First-principles data

Al2ZnNi2 in P-3m1, no. 164, (0001)-oriented surface, 9.7 Å film by r²SCAN => avg. NN distance r_NN 2.405 Å, geometric slab thickness excluding atomic radii 8.073 Å, shortest interatomic distance 2.387 Å
ZnMg2O3, (001) thin film, about 13 Å thick ({100} on the underlying cubic axes), with Cd for the outermost Zn by PBEsol => avg. NN distance r_NN 2.109 Å, distance between the outermost atomic planes 11.16 Å, substituent–host NN distance in the slab 2.125 Å
Ti5Se4 in I4/m, no. 87, (110)-oriented surface, 13.6 Å film by r²SCAN => avg. NN distance r_NN 2.583 Å, geometric slab thickness excluding atomic radii 11.34 Å, shortest interatomic distance 2.559 Å
RuNiGeSi in P21, (100) surface, 9.3 Å film by r²SCAN => avg. NN distance r_NN 2.348 Å, geometric slab thickness excluding atomic radii 8.461 Å, shortest interatomic distance 2.281 Å
CrCs4Te4 in I-42m, no. 121, (110)-oriented surface, 10.6 Å film by r²SCAN => avg. NN distance r_NN 3.101 Å, geometric slab thickness excluding atomic radii 9.856 Å, shortest interatomic distance 2.513 Å
LaCuS2 in P3m1, (11-20) surface, 8.1 Å film by r²SCAN => avg. NN distance r_NN 2.403 Å, geometric slab thickness excluding atomic radii 6.436 Å, shortest interatomic distance 2.243 Å
GaRhSr in P4/nmm, no. 129, (101)-oriented surface, 15.0 Å film by r²SCAN => avg. NN distance r_NN 2.677 Å, geometric slab thickness excluding atomic radii 14.19 Å, shortest interatomic distance 2.447 Å
GaAuSr4 in P4/mmm, no. 123, (110)-oriented surface, 10.9 Å film by r²SCAN => avg. NN distance r_NN 3.213 Å, geometric slab thickness excluding atomic radii 8.393 Å, shortest interatomic distance 3.142 Å
TiHfSi4 in Pmma, no. 51, (110)-oriented surface, 7.6 Å film by r²SCAN => avg. NN distance r_NN 2.468 Å, geometric slab thickness excluding atomic radii 6.760 Å, shortest interatomic distance 2.325 Å
InNiLa in P-62m, no. 189, (10-10)-oriented surface, 19.2 Å film by r²SCAN => avg. NN distance r_NN 2.827 Å, geometric slab thickness excluding atomic radii 18.00 Å, shortest interatomic distance 2.670 Å
BiInS3 in Pnma, (001) surface, 13.0 Å film by HSE06 => avg. NN distance r_NN 2.557 Å, geometric slab thickness excluding atomic radii 12.11 Å, shortest interatomic distance 2.518 Å
Zn4AuHf in P6/mmm, no. 191, (11-20)-oriented surface, 4.3 Å film by r²SCAN => avg. NN distance r_NN 2.688 Å, geometric slab thickness excluding atomic radii 2.526 Å, shortest interatomic distance 2.664 Å